| Formula | Space group | Case | Theory | Remark | Result |
|---|---|---|---|---|---|
| AsOF | P2_1/c | Mg atom occupying an As lattice site, 1 in 8 | r2SCAN+D3(BJ) | - | M_tot per cell 1 Bohr magnetons; largest local spin magnetic moment μ_spin 0.197 Bohr magnetons |
| FeCo5Ga2 | I4/mmm | Li atom occupying a Ga lattice site, 1 in 8 | PET-OMat-S (machine-learned potential) | - | substitution energy E_sub 0.45 eV |
| IrPt | - | (001) film, about 8 Å thick, with Co for the outermost Ir | DFT-PBEsol | - | E_vac − EF 5.24 eV |
| Pd6Cu3AgSb2 | Cm | - | DFT-PBEsol | - | V/N 14.9 Å^3/atom |
| TiMo8 | C2/m | (010) surface, 8.8 Å film | r2SCAN+SOC | - | electronic density of states near the Fermi level (within about 0.2 eV) 0.802 states/eV per atom |
| ZrTiN | Pmmn | (100) surface, 9.5 Å film | rMS-RPBEl | - | calculated Eg 0.00 eV |
| Ag2Cu5Al5 | P3m1 | Ni substituting for Ag (next to 9 Ag and 3 Cu), 1 in 8 | mTASK | - | electronic density of states near the Fermi level (within about 0.4 eV) 0.287 states/eV per atom |
| Hg3STe2 | Imm2 | (100) facet, 8.9 Å film | optPBE-vdW | - | surface energy γ 0.21 J m⁻² |
| Ti2InS | R3m | - | DFT-PBEsol | without LO-TO splitting | ω_max(Γ) 426 1/cm |
| Sr2PdAg3Ga4 | P-4m2 | - | hybrid DFT (HSE06) | - | electronic density of states near the Fermi level (within about 0.4 eV) 0.427 states/eV per atom |
| VSe2 | P6_3/mmc | atomically thin sheet, 2 layers | rVV10 | - | calculated Eg 0.00 eV |
| CsAuClF2 | C2/m | - | HSEsol | doubtful | conduction-band effective mass 5.89 m_e |
| LaOH | R-3m | neutral Li interstitial, 24-atom cell | AM05 | - | M_tot per cell 1 Bohr magnetons; largest local spin magnetic moment μ_spin 0.027 Bohr magnetons |
| Ag5Pb2O6 | P-31m | neutral vacancy on the Ag sublattice (3-fold site), 26-atom cell, from the pure elements | DFT (r2SCAN) | - | formation energy 0.52 eV |
| SrMg4AgZn2 | R-3m | neutral native Zn interstitial, 32-atom cell | DFT-PBEsol | - | electronic density of states near the Fermi level (within about 0.4 eV) 0.427 states/eV per atom |
| SnGeSi14 | Cm | - | DFT (r2SCAN) | - | calculated E_gap (HOMO-LUMO) 0.000 eV |
| Pt2Ni2Cu5Al | C2 | (100) surface, 8.4 Å film | EAM (force field) | - | surface energy γ 1.88 J m⁻² |
| FeCoPtNi | I-4m2 | (100) facet, 5.5 Å film | MS-B86bl | - | magnetic moment per atom 1.56 μB/atom |
| Ta2Pt2Se5Te3 | P3m1 | neutral Li interstitial defect, 36-atom cell | DFT (r2SCAN) | - | electronic density of states near the Fermi level (within about 0.4 eV) 0.379 states/eV per atom |
| In2Ga2P3As | - | (11-20) surface slab, about 10 Å thick (on the ordered crystal's own axes), with N for the outermost As | DFT-PBEsol | - | E_vac − E_CBM 4.07 eV |
| Li2NiO3 | C2/m | (010) facet, 4.2 Å film | DFT (r2SCAN) | - | magnetic moment per atom 0.67 μB/atom |
| Mn2Cr3WB8 | C2 | - | PET-OMat-S (machine-learned potential) | - | bulk elastic modulus 267 GPa |
| HgZn2STeSe | Cm | - | DFT-PBEsol | - | energy of mixing ΔE_mix (reference states: HgZn2SSe2 and HgZn2STe2, both in space group P3m1) 4.424 meV atom⁻¹ |
| InBi2 | P6/mmm | - | DFT (r2SCAN) | - | mass per unit volume 9.421 g/cm^3; mean nearest-neighbour distance 3.297 angstrom; Bi–neighbour distance averaged over the 11 closest atoms 3.520 angstrom |
| La2Au4GaGe3 | P-4m2 | Tl atom occupying a Ga lattice site, 1 in 4 | AM05 | doubtful: it includes the strain energy of another functional's geometry | substitution energy E_sub 1.08 eV |
| RbCl2F | Cm | (010) facet, 6.9 Å film | DFT (LDA) | - | calculated Eg 2.25 eV |
| NbMo2ReS8 | Pmm2 | - | DFT (LDA) | - | electronic density of states near the Fermi level (within about 0.4 eV) 0.392 states/eV per atom |
| SrMgZn2 | R-3m | (11-20) surface, 4.6 Å film | DFT-PBEsol | - | electronic density of states near the Fermi level (within about 0.2 eV) 0.920 states/eV per atom |
| Pd5AuIn4 | P4/mmm | neutral vacancy on the Pd sublattice (next to 4 Au, 4 In and 6 Pd), 40-atom cell, from the pure elements | PET-OMat-S (machine-learned potential) | - | formation energy 0.77 eV |
| ZnAl4As4Se | R3m | (11-20) facet, 6.0 Å film | hybrid DFT (HSE06) | - | E_vac − E_CBM 4.72 eV |
| CdAl2S3Se | P1 | neutral native Al interstitial, 35-atom cell | DFT (r2SCAN) | - | M_tot per cell 1 Bohr magnetons; largest local spin magnetic moment μ_spin 0.234 Bohr magnetons |
| MgCd2Zn2O5 | I-4m2 | Cu atom occupying a Zn lattice site, 1 in 10 | hybrid DFT (HSE06) | doubtful: it includes the strain energy of another functional's geometry | substitution energy E_sub 2.21 eV |